Simulation summary

Compound	Symmetry	Functional	Result
LaCoGe	P4/nmm, tetragonal	DFT (r2SCAN)	rms vibrational amplitude of lanthanum along a single axis at T = 298 K 0.084 Å; rms vibrational amplitude of cobalt along a single axis at T = 298 K 0.088 Å; rms vibrational amplitude of germanium along a single axis at T = 298 K 0.084 Å
Ta	Im-3m	DFT (r2SCAN)	rms vibrational amplitude of tantalum along a single axis at T = 298 K 0.074 Å
RuP2O7	P-1, triclinic	DFT (r2SCAN)	rms vibrational amplitude of ruthenium along a single axis at T = 298 K 0.062 Å; rms vibrational amplitude of phosphorus along a single axis at T = 298 K 0.069 Å; rms vibrational amplitude of oxygen along a single axis at T = 298 K 0.093 Å
YbHCl	P4/nmm, tetragonal	DFT (r2SCAN)	rms vibrational amplitude of ytterbium along a single axis at T = 298 K 0.093 Å; rms vibrational amplitude of hydrogen along a single axis at T = 298 K 0.147 Å; rms vibrational amplitude of chlorine along a single axis at T = 298 K 0.101 Å
Sm2MnTiO6	P21/c, monoclinic	r2SCAN+U	rms vibrational amplitude of samarium along a single axis at T = 298 K 0.071 Å; rms vibrational amplitude of manganese along a single axis at T = 298 K 0.072 Å; rms vibrational amplitude of titanium along a single axis at T = 298 K 0.064 Å; rms vibrational amplitude of oxygen along a single axis at T = 298 K 0.081 Å
Ba4Mn3O10	Cmce	r2SCAN+U	rms vibrational amplitude of barium along a single axis at T = 298 K 0.083 Å; rms vibrational amplitude of manganese along a single axis at T = 298 K 0.062 Å; rms vibrational amplitude of oxygen along a single axis at T = 298 K 0.087 Å
Bi2O2(TeO3)	Aem2	r2SCAN+rVV10	rms vibrational amplitude of bismuth along a single axis at T = 298 K 0.093 Å; rms vibrational amplitude of tellurium along a single axis at T = 298 K 0.091 Å; rms vibrational amplitude of oxygen along a single axis at T = 298 K 0.132 Å
olivine LiCoAsO4	-	r2SCAN+U	rms vibrational amplitude of lithium along a single axis at T = 298 K 0.143 Å; rms vibrational amplitude of cobalt along a single axis at T = 298 K 0.076 Å; rms vibrational amplitude of arsenic along a single axis at T = 298 K 0.069 Å; rms vibrational amplitude of oxygen along a single axis at T = 298 K 0.090 Å
Cu4Al	P213, cubic	DFT (r2SCAN)	rms vibrational amplitude of copper along a single axis at T = 298 K 0.087 Å; rms vibrational amplitude of aluminum along a single axis at T = 298 K 0.077 Å
Dy4Rh7Ge6	Im-3m, cubic	DFT (r2SCAN)	rms vibrational amplitude of dysprosium along a single axis at T = 298 K 0.078 Å; rms vibrational amplitude of rhodium along a single axis at T = 298 K 0.066 Å; rms vibrational amplitude of germanium along a single axis at T = 298 K 0.070 Å
Mg2Al4Si5O18	Cccm	DFT (r2SCAN)	rms vibrational amplitude of magnesium along a single axis at T = 298 K 0.076 Å; rms vibrational amplitude of aluminum along a single axis at T = 298 K 0.070 Å; rms vibrational amplitude of silicon along a single axis at T = 298 K 0.065 Å; rms vibrational amplitude of oxygen along a single axis at T = 298 K 0.091 Å
Au3SnP7	P21/m, monoclinic	DFT (r2SCAN)	rms vibrational amplitude of gold along a single axis at T = 298 K 0.100 Å; rms vibrational amplitude of tin along a single axis at T = 298 K 0.084 Å; rms vibrational amplitude of phosphorus along a single axis at T = 298 K 0.078 Å
2H-Si	-	DFT (r2SCAN)	rms vibrational amplitude of silicon along a single axis at T = 298 K 0.077 Å
InBi	P4/nmm	r2SCAN+rVV10	rms vibrational amplitude of indium along a single axis at T = 298 K 0.145 Å; rms vibrational amplitude of bismuth along a single axis at T = 298 K 0.143 Å
CaSnS2	P21/m	r2SCAN+rVV10	rms vibrational amplitude of calcium along a single axis at T = 298 K 0.098 Å; rms vibrational amplitude of tin along a single axis at T = 298 K 0.127 Å; rms vibrational amplitude of sulfur along a single axis at T = 298 K 0.098 Å
NiPdO3	R-3, rhombohedral	r2SCAN+U	rms vibrational amplitude of nickel along a single axis at T = 298 K 0.063 Å; rms vibrational amplitude of palladium along a single axis at T = 298 K 0.050 Å; rms vibrational amplitude of oxygen along a single axis at T = 298 K 0.068 Å
BaPt2S3	P41212, tetragonal	DFT (r2SCAN)	rms vibrational amplitude of barium along a single axis at T = 298 K 0.144 Å; rms vibrational amplitude of platinum along a single axis at T = 298 K 0.093 Å; rms vibrational amplitude of sulfur along a single axis at T = 298 K 0.112 Å
Ni9O10	P-1	r2SCAN+U	rms vibrational amplitude of nickel along a single axis at T = 298 K 0.060 Å; rms vibrational amplitude of oxygen along a single axis at T = 298 K 0.069 Å
Pt2CuIn	P4/mmm, tetragonal	DFT (r2SCAN)	rms vibrational amplitude of platinum along a single axis at T = 298 K 0.075 Å; rms vibrational amplitude of copper along a single axis at T = 298 K 0.088 Å; rms vibrational amplitude of indium along a single axis at T = 298 K 0.074 Å
CuAlTeS	I212121, orthorhombic	DFT (r2SCAN)	rms vibrational amplitude of copper along a single axis at T = 298 K 0.133 Å; rms vibrational amplitude of aluminum along a single axis at T = 298 K 0.099 Å; rms vibrational amplitude of tellurium along a single axis at T = 298 K 0.096 Å; rms vibrational amplitude of sulfur along a single axis at T = 298 K 0.097 Å
sodium electro-sodalite (Na4Al3Si3O12)	-	DFT (r2SCAN)	rms vibrational amplitude of sodium along a single axis at T = 298 K 0.138 Å; rms vibrational amplitude of aluminum along a single axis at T = 298 K 0.079 Å; rms vibrational amplitude of silicon along a single axis at T = 298 K 0.076 Å; rms vibrational amplitude of oxygen along a single axis at T = 298 K 0.102 Å
TmAl3	Pm-3m	DFT (r2SCAN)	rms vibrational amplitude of thulium along a single axis at T = 298 K 0.062 Å; rms vibrational amplitude of aluminum along a single axis at T = 298 K 0.084 Å
Ca2Sn	Pnma	DFT (r2SCAN)	rms vibrational amplitude of calcium along a single axis at T = 298 K 0.126 Å; rms vibrational amplitude of tin along a single axis at T = 298 K 0.114 Å
CaAgF3	Pnma, orthorhombic	DFT (r2SCAN)	rms vibrational amplitude of silver along a single axis at T = 298 K 0.146 Å; rms vibrational amplitude of calcium along a single axis at T = 298 K 0.106 Å; rms vibrational amplitude of fluorine along a single axis at T = 298 K 0.165 Å